Task: estimate the B2GP-PLYP-D3(BJ)//ωB97X-D3(BJ) result for the gas-phase dissociative ionization e⁻ + Ru(allyl)2(CO) → Ru(allyl)(CO) + allyl⁺ + 2 e⁻ (remark: not checked against measurements).
Answer: thermochemical threshold at 0 K 11.09 eV

Task: estimate the ωB97M-V//ωB97X-D3(BJ) result for the gas-phase dissociative ionization e⁻ + InH3(PH3) → InH2(PH3)⁺ + H + 2 e⁻ (remark: not checked against measurements).
Answer: thermochemical threshold at 0 K 8.94 eV

Task: estimate the CCSD(T)//ωB97X-D3(BJ) result for the formation of the NH3⁺/TiF2⁻ ion pair in electron collisions with free TiF2(NH3) molecules (remark: not checked against measurements).
Answer: thermochemical threshold at 0 K 10.29 eV

Q: What does r2SCAN-D4//ωB97X-D3(BJ) give for the gas-phase dissociative ionization e⁻ + GeCl2(SMe2) → GeCl2⁺ + Me2S + 2 e⁻ (remark: not checked against measurements)?
A: The thermochemical threshold at 0 K is 10.88 eV.

Q: What does r2SCAN-D4//ωB97X-D3(BJ) give for the gas-phase dissociative ionization e⁻ + AlF3(NCMe) → AlF2(NCMe) + F⁺ + 2 e⁻ (NCMe: acetonitrile) (remark: not checked against measurements)?
A: The thermochemical threshold at 0 K is 24.51 eV.

Q: What does CCSD(T)//ωB97X-D3(BJ) give for the process e⁻ + GeF2(NH2)2 → GeF2(NH2)⁻ + NH2 (DEA, gas phase) (remark: not checked against measurements)?
A: The thermochemical threshold at 0 K is 1.10 eV.

Q: What does B2GP-PLYP-D3(BJ)//ωB97X-D3(BJ) give for the dissociative attachment process e + GeH3(CF3) → H + GeH2(CF3)⁻ in the gas phase (remark: not checked against measurements)?
A: The thermochemical threshold at 0 K is 1.18 eV.

Q: What does B2GP-PLYP-D3(BJ)//ωB97X-D3(BJ) give for the gas-phase dissociative electron attachment e⁻ + AsHMe2 → AsMe2 + H⁻ (remark: not checked against measurements)?
A: The thermochemical threshold at 0 K is 2.46 eV.

Task: estimate the r2SCAN-D4//ωB97X-D3(BJ) result for the gas-phase dissociative ionization e⁻ + BMe(OEt) → BMe⁺ + OEt + 2 e⁻ (remark: not checked against measurements; a structure keeps a stray imaginary mode).
Answer: thermochemical threshold at 0 K 13.20 eV

Task: estimate the r2SCAN-D4//ωB97X-D3(BJ) result for the gas-phase reaction e + SiF3I → SiF3 + I⁺ + 2e (remark: not checked against measurements).
Answer: thermochemical threshold at 0 K 13.68 eV

Q: What does B2GP-PLYP-D3(BJ)//ωB97X-D3(BJ) give for the gas-phase dissociative electron attachment e⁻ + Hf(NEtMe) → Hf + NEtMe⁻ (remark: not checked against measurements; an atom's spin-orbit lowering may be too small)?
A: The thermochemical threshold at 0 K is 3.43 eV.

Task: estimate the r2SCAN-D4//ωB97X-D3(BJ) result for the gas-phase dissociative electron attachment e⁻ + SiCl2(SMe) → SiCl2 + SMe⁻ (remark: not checked against measurements).
Answer: thermochemical threshold at 0 K 0.44 eV

Task: estimate the CCSD(T)//ωB97X-D3(BJ) result for electron-impact ion-pair formation from gas-phase MoCl2Br2 giving MoCl2Br⁺ and Br⁻ (remark: not checked against measurements; some of this molecule's thresholds have a large triples correction).
Answer: thermochemical threshold at 0 K 8.36 eV

Q: What does PBE0-D3(BJ)//ωB97X-D3(BJ) give for the gas-phase dissociative ionization e⁻ + SiMe2(NHSiMe3) → SiMe(NHSiMe3) + CH3⁺ + 2 e⁻ (remark: not checked against measurements)?
A: The thermochemical threshold at 0 K is 12.27 eV.

Task: estimate the CCSD(T)//ωB97X-D3(BJ) result for the gas-phase dissociative ionization e⁻ + Si(O)MeCl → SiOCl + CH3⁺ + 2 e⁻ (remark: not checked against measurements).
Answer: thermochemical threshold at 0 K 13.46 eV

Q: What does PBE0-D3(BJ)//ωB97X-D3(BJ) give for the gas-phase dissociative electron attachment e⁻ + [Cu(iPr-amd)]2 → Cu(iPr-amd)⁻ (rearranged) + Cu(iPr-amd) (iPr-amd: N,N'-diisopropylacetamidinato) (remark: not checked against measurements)?
A: The thermochemical threshold at 0 K is 3.39 eV.

Q: What does CCSD(T)//ωB97X-D3(BJ) give for the gas-phase dissociative ionization e⁻ + SiH3(OEt) → SiH2(OEt)⁺ + H + 2 e⁻ (remark: not checked against measurements)?
A: The thermochemical threshold at 0 K is 10.81 eV.

Task: estimate the B2GP-PLYP-D3(BJ)//ωB97X-D3(BJ) result for the gas-phase DEA reaction PbOF2 + e⁻ → PbF2 + O⁻ (remark: not checked against measurements).
Answer: thermochemical threshold at 0 K -0.97 eV

Task: estimate the ωB97M-V//ωB97X-D3(BJ) result for electron-impact ion-pair formation from gas-phase HfFCl3 giving HfFCl2⁺ and Cl⁻ (remark: not checked against measurements).
Answer: thermochemical threshold at 0 K 9.53 eV

Q: What does PBE0-D3(BJ)//ωB97X-D3(BJ) give for the polar dissociation of an isolated SbH2(NCO) molecule to SbH2⁺ and NCO⁻ by electron impact (remark: not checked against measurements)?
A: The thermochemical threshold at 0 K is 8.47 eV.

Task: estimate the r2SCAN-D4//ωB97X-D3(BJ) result for the gas-phase dissociative electron attachment e⁻ + Al(acac) → Al⁻ + acac (acac: acetylacetonato) (remark: not checked against measurements).
Answer: thermochemical threshold at 0 K 4.49 eV

Task: estimate the PBE0-D3(BJ)//ωB97X-D3(BJ) result for the gas-phase dissociative ionization e⁻ + Si(nPr) → Si + nPr⁺ (rearranged) + 2 e⁻ (remark: not checked against measurements).
Answer: thermochemical threshold at 0 K 10.00 eV

Task: estimate the PBE0-D3(BJ)//ωB97X-D3(BJ) result for electron-impact ion-pair formation from gas-phase Sn(SiCl3)Cl3 giving Sn(SiCl3)Cl2⁺ and Cl⁻ (remark: not checked against measurements).
Answer: thermochemical threshold at 0 K 7.83 eV

Task: estimate the ωB97M-V//ωB97X-D3(BJ) result for the gas-phase dissociative ionization e⁻ + PH(OMe) → PH⁺ + OCH3 + 2 e⁻ (remark: not checked against measurements).
Answer: thermochemical threshold at 0 K 13.33 eV

Task: estimate the B2GP-PLYP-D3(BJ)//ωB97X-D3(BJ) result for the gas-phase ion-pair formation e⁻ + Hf(OiPr)3 → Hf(OiPr)2⁺ + OiPr⁻ + e⁻ (remark: not checked against measurements).
Answer: thermochemical threshold at 0 K 9.15 eV

Task: estimate the ωB97M-V//ωB97X-D3(BJ) result for the polar dissociation of an isolated Ir(PF3)3 molecule to Ir(PF3)2⁺ and PF3⁻ by electron impact (remark: not checked against measurements).
Answer: thermochemical threshold at 0 K 9.75 eV

Q: What does ωB97M-V//ωB97X-D3(BJ) give for gas-phase CH3⁺ formation via e⁻ + HNiPr2 → CH3CHNHCH(CH3)2 + CH3⁺ + 2e⁻ (parent molecule: diisopropylamine)?
A: The thermochemical threshold at 0 K is 13.14 eV.

Task: estimate the r2SCAN-D4//ωB97X-D3(BJ) result for the gas-phase dissociative electron attachment e⁻ + nPrNH2 → CH3CH2CH2NH⁻ + H (parent molecule: propylamine) (remark: not checked against measurements).
Answer: thermochemical threshold at 0 K 3.51 eV

Q: What does ωB97M-V//ωB97X-D3(BJ) give for the gas-phase dissociative ionization e⁻ + Mo(CO)2(PMe3) → Mo(CO)(PMe3)⁺ + CO + 2 e⁻ (remark: not checked against measurements; far from the other functionals)?
A: The thermochemical threshold at 0 K is 7.66 eV.

Q: What does B2GP-PLYP-D3(BJ)//ωB97X-D3(BJ) give for the gas-phase dissociative ionization e⁻ + AlCl3(PMe3) → AlCl3⁺ + PMe3 + 2 e⁻ (remark: not checked against measurements)?
A: The thermochemical threshold at 0 K is 13.04 eV.

Q: What does ωB97M-V//ωB97X-D3(BJ) give for the gas-phase dissociative electron attachment e⁻ + As(OMe) → As⁻ + OCH3 (remark: not checked against measurements)?
A: The thermochemical threshold at 0 K is 1.89 eV.

Task: estimate the ωB97M-V//ωB97X-D3(BJ) result for the gas-phase DEA reaction ZrOF2 + e⁻ → ZrF2 + O⁻ (remark: not checked against measurements; a ground state's spin is unsure).
Answer: thermochemical threshold at 0 K 6.00 eV